Compound; Symmetry; Theory; Volume [Å^3/atom]
ZrY3Cs3S8; R-3m; r2SCAN+rVV10; 29.5
C18H11BrN3O4Re; P-1; r2SCAN+rVV10; 11.2
AgCuLa; C2/m; r2SCAN; 22.0
CuHf4N2; Cmcm; r2SCAN; 14.6
CoFeTiHf; F-43m; r2SCAN; 14.5
Al10Fe2Th; Cmcm; r2SCAN; 15.7
Al4RhBaSi2; P4/mmm; r2SCAN; 19.1
Sr2Pd4AgSn3; P-4m2; r2SCAN; 22.9